Crystal, Space group, Method, Remark, Electronic density of states near the Fermi level (within about 0.2 eV) [states/eV per atom]
ZrSiTe, P4/nmm, PBE, doubtful: it relaxed to a cell whose proportions differ from the given one's by over 8%, 0.250